Calculated properties

[r2SCAN+rVV10] one H2 molecule interacting with a free-standing graphene sheet with a naphthalene-shaped ten-atom vacancy whose 8 edge atoms are each bonded to one H atom, at the transition state for passing through: pore expansion ⟨Δr_∥⟩ (mean in-plane displacement of the nearest atoms, positive away from the guest) = 0.05 Å, largest shift in position of a sheet atom = 0.67 Å, sheet distortion energy ΔE_dist = 0.04 eV, total magnetic moment = 0.00 Bohr magnetons
[r2SCAN+rVV10] one Xe atom on free-standing monolayer h-BN with a triangular nine-atom hole (six B and three N) whose 9 rim atoms each carry one H, at the transition state for passing through: pore expansion ⟨Δr_∥⟩ (mean in-plane displacement of the nearest atoms, positive away from the guest) = 0.06 Å
[r2SCAN+rVV10] one CO2 molecule on a free-standing h-BN sheet one atomic layer thick with a hole made by removing 16 atoms in four pyrene-fused rings, its 10 edge atoms each bearing a single H, the relaxed defect's two sides differ, and one is called the upper, at the transition state for passing through: pore expansion ⟨Δr_∥⟩ (mean in-plane displacement of the nearest atoms, positive away from the guest) = 0.00 Å, largest shift in position of a sheet atom = 0.49 Å, sheet distortion energy ΔE_dist = 0.01 eV, total magnetic moment = 0.00 Bohr magnetons